DFT results

Within rev-vdW-DF2, atomic oxygen incorporated interstitially just below the (0001)-oriented Ru surface (O adlayer at 10.5 at./nm² (6 at./cell), most weakly held atom buried at its energetically preferred site no more than 2.15 Å down, rest of the layer still on the surface) is found to have a vibrational frequency of O in the fixed host (lowest of three modes) of 534 cm⁻¹, a vibrational frequency of O in the fixed host (middle of three modes) of 551 cm⁻¹ and a vibrational frequency of O in the fixed host (highest of three modes) of 688 cm⁻¹.